First-principles data

formula; symmetry; system; theory; theoretical Eg [eV]; lab value
AlGa2MgCa; I-4m2, #119; -; LDA; 0.00; -
NaBa2O3; Immm, #71; -; rev-vdW-DF2; 0.00; -
Sn5Se7; C2/m, #12; -; r2SCAN; 0.00; -
L12 Pt3Ti; -; uniaxial [111] strain of -1%; HSE06; 0.00; -
ordered Mg0.5Zn0.5Te; P-4m2, #115; uniaxially strained by +2.4% along [001], zero transverse strain; HSE06; 2.38; -
CoSiN2; P63/mmc, #194; -; HSE06; 0.00; -
tI16-B2CO; -; -; DD-r2SCANH; 4.98; -
Na6OSe2; P-3m1; -; DSH; 3.54; -
BiLiRb2; Cmcm, #63; -; HSE06; 0.80; -
InPdHfMg; F-43m, #216; -; OFR2; 0.00; -
FeLiF6; R-3, #148; +5.4% [0001]/[11-20] shear strain; HSE06; 4.00; -
RhZrP; F-43m, #216; -; HSE06; 1.88; -
2H-YCuO2; P63/mmc; -; PBE0; 4.74; YCuO2 (phase not stated): optical gap = 3.5 eV
TlRb2CO3F; P21/m, #11; -; DD-RSH-CAM; 6.97; -
ScCoC2; Amm2; -; OFR2; 0.00; -
Pb2Ge3; Imma, #74; at the lattice parameters of Sn2Ge3; HSE06; 0.00; -
InSbS4; P2/m, #10; -; LDA+SOC; 0.30; -
ZnRb4Sb2; R-3m, #166; -; r2SCAN; 1.17; -
Al6CuSi2; P-62m, #189; -; HISS; 0.00; -
ordered Cs0.5Rb0.5AuTeSe2; C2, #5; uniaxial [100] strain of +1%; HISS; 2.00; -
MoVN; P4/nmm, #129; -; HISS+SOC; 0.00; -
In2NaI3; Immm, #71; biaxially strained by -1.5% in the (010) plane; HSE06; 2.07; -
PdZr; P4/nmm, #129; -; AM05; 0.00; -
CsMg4P3; P4/mmm; -; LDA (VWN); 1.31; -